| formula | system | theory | remark | shift of the onset of the O K-edge absorption (relative to the same atom without the defect) [eV] | shift of the centroid of the O K-edge absorption (relative to the same atom without the defect) [eV] |
|---|---|---|---|---|---|
| amorphous GaZnO_x (Ga/Zn = 5/1) | O atom (neighbours Ga at 1.86 Å (which has 4 O), Ga at 1.90 Å (5 O), Ga at 2.13 Å (5 O), Zn at 2.15 Å (3 O); 3.45 Å from the defect) at an O vacancy (charge 0; the missing O was bonded to 2 Ga and 1 Zn; nearest metals Zn at 1.6 Å, Ga at 1.7 Å, Ga at 1.7 Å, Ga at 3.2 Å and Ga at 3.7 Å) | LAK with a full core hole on r2SCAN geometries | such values missed their lab check; a learned potential made the glass | -0.23 | 0.05 |
| amorphous In-Ga-Zn oxide (In:Ga:Zn = 1:3:6) | O atom (neighbours Ga at 1.93 Å (which has 4 O), Zn at 1.97 Å (4 O), Zn at 1.99 Å (3 O), In at 2.16 Å (5 O); 2.54 Å from the defect) at an O vacancy (charge +2; the missing O was bonded to 1 Ga and 3 Zn; nearest metals Zn at 2.0 Å, Zn at 2.5 Å, Zn at 2.8 Å, Zn at 2.8 Å and Ga at 3.0 Å) | LAK with a full core hole on r2SCAN geometries | such values missed their lab check; a learned potential made the glass; includes a lasting rearrangement of the glass | -0.02 | -0.20 |
| amorphous Ga-Zn oxide (Ga:Zn = 1:2) | O atom (neighbours Zn at 1.91 Å (which has 4 O), Zn at 1.96 Å (3 O), Zn at 2.00 Å (4 O), Zn at 2.14 Å (4 O); 2.91 Å from the defect) at an O vacancy (charge +2; the missing O was bonded to 3 Zn; nearest metals Zn at 1.8 Å, Zn at 1.9 Å, Ga at 3.0 Å, Ga at 3.1 Å and Ga at 3.2 Å) | r2SCAN with half a core hole | such values missed their lab check; a learned potential made the glass; includes a lasting rearrangement of the glass | 0.28 | 0.18 |